Simulation summary

| Formula | Space group | Case | Theory | Remark | Result |
|---|---|---|---|---|---|
| amorphous In-Ga oxide (In:Ga = 1:2) | - | O atom (bonded to 1 In and 2 Ga; 2.38 Å from the defect) at an O vacancy (charge 0; the missing O was bonded to 3 Ga; nearest metals Ga at 1.5 Å, In at 2.2 Å, Ga at 2.8 Å, Ga at 2.9 Å and Ga at 3.4 Å) | LAK on r²SCAN geometries | such values missed their lab check; a learned potential made the glass | ¹⁷O quadrupolar coupling constant C_Q 4.67 MHz |
| amorphous Y2Si2O7 | - | reaction Si-O + NH3 → Si-NH2 + H-O of one molecule with one Si-O bond, at one 1.61 Å bond picked for a low transition state, with the attacked Si bonded to 4 O, and the leaving O to 1 Si and 2 Y at angles of 88° and 141° to the bond | rev-vdW-DF2 on r²SCAN+rVV10 geometries | barely checked against measurements; a learned potential made the glass; other bonds change too; probably about 0.2 eV too low, to judge by coupled cluster on molecules; the search is unsure in glasses with a metal; the highest of 2 saddles; the attacked bond doesn't fully break | relative TS energy ΔE$_{TS}$ (w.r.t. the gas-phase reactant and guest-free glass) 0.45 eV |
| α-tantalum | - | Pd$_{Ta}$-V$_{Ta}$ associate, in the lowest form on its migration path | RPBE | the same calculation in PBEsol missed its lab check | defect relaxation volume -11.8 Å^3 |
| trigonal tantalum hemicarbide | P$\bar{3}$m1, trigonal | Na impurity, rich limits set by the pure elements or spontaneous vacancies, ignoring other compounds | r2SCAN | not checked against measurements | equilibrium E$_a$ for interstitial diffusion from the ground-state site, Ta-rich 5.84 eV; equilibrium E$_a$ for interstitial diffusion from the ground-state site, C-rich 6.94 eV |